First-principles data

formula; case; method; remark; result
fluorine-on-oxygen substitutional defect in InGaZnO4 (amorphous, 3 K/ps cooling); original local environment of the O site: 1 Zn at 1.96 Å, 1 Ga at 2.02 Å, 2 In at 2.19 and 2.26 Å; DD-PBE0; "a learned potential made the glass; not checked against measurements; one site in one model; one of its charges may have a lower form"; trap depth Ec − Et (+1/-1) -0.27 eV
vacancy of B beside O on N's site in free-standing monolayer h-BN; -; rev-vdW-DF2; "the conduction band edge is a weakly bound state; an unsure charge correction; such values missed their lab check"; trap depth Ec − Et (-1/-2) -1.09 eV